{"formula": "Cs3U2Ge2O11", "sg": "P21/c", "xc": "HSE06 hybrid DFT", "computed minimum direct band gap [eV]": 3.10}
{"formula": "Ac2SF4", "sg": "R-3m", "xc": "HSE06 hybrid DFT", "computed minimum direct band gap [eV]": 5.29, "computed electronic band gap Eg with SOC included [eV]": 5.19, "computed direct gap Eg,dir with spin-orbit coupling included [eV]": 5.19}
{"formula": "CsMgTiI6", "sg": "C2", "xc": "HSE06 hybrid DFT", "computed minimum direct band gap [eV]": 2.41, "computed electronic band gap Eg with SOC included [eV]": 2.35}
{"formula": "rhombohedral Cr2InKO8", "sg": "R-3, no. 148", "xc": "r2SCAN meta-GGA", "computed minimum direct band gap [eV]": 2.99}
{"formula": "SbTeI", "sg": "C2/m", "xc": "GW (G0W0 from r2SCAN)", "computed minimum direct band gap [eV]": 1.81, "Z factor at the valence band edge": 0.76, "renormalisation factor Z at the conduction-band minimum": 0.77, "computed electronic band gap Eg with SOC included [eV]": 1.29, "computed direct gap Eg,dir with spin-orbit coupling included [eV]": 1.61, "lab value": "SbTeI (phase not stated): optical gap = 1.25 eV (along c, E parallel to c)"}
{"formula": "LiAg5Cl6", "sg": "C2/m", "xc": "HSE06 hybrid DFT", "computed minimum direct band gap [eV]": 2.76, "computed electronic band gap Eg with SOC included [eV]": 2.67}
{"formula": "triclinic C20H40N4P2", "sg": "P-1, no. 2", "xc": "HSE06 hybrid DFT", "computed minimum direct band gap [eV]": 3.78, "computed electronic band gap Eg with SOC included [eV]": 3.78}
{"formula": "orthorhombic CoPaSe3Tl", "sg": "Cmcm, no. 63", "xc": "HSE06 hybrid DFT", "computed minimum direct band gap [eV]": 1.25}
{"formula": "Na4Fe3AlO8", "sg": "P1", "xc": "HSE06 hybrid DFT", "computed minimum direct band gap [eV]": 4.73}
{"formula": "monoclinic AgBiGe2Se6", "sg": "C2/c, no. 15", "xc": "HSE06 hybrid DFT", "computed minimum direct band gap [eV]": 1.49, "computed electronic band gap Eg with SOC included [eV]": 0.94, "computed direct gap Eg,dir with spin-orbit coupling included [eV]": 1.26}
{"formula": "cubic H6Na2Pt", "sg": "Fm-3m, no. 225", "xc": "GW (G0W0 from r2SCAN)", "computed minimum direct band gap [eV]": 6.89, "Z factor at the valence band edge": 0.81, "renormalisation factor Z at the conduction-band minimum": 0.83, "computed electronic band gap Eg with SOC included [eV]": 5.90, "computed direct gap Eg,dir with spin-orbit coupling included [eV]": 6.73}
{"formula": "hexagonal CsNpPo2", "sg": "P6_3/mmc, no. 194", "xc": "r2SCAN+rVV10", "computed minimum direct band gap [eV]": 0.91}